Calculated properties

PBE0-D3(BJ)//ωB97X-D3(BJ) gives the gas-phase dissociative electron attachment e⁻ + W(CO)5(SMe2) → W(CO)5⁻ + Me2S (remark: not checked against measurements) a reaction threshold energy from thermochemistry at 0 K of -0.60 eV.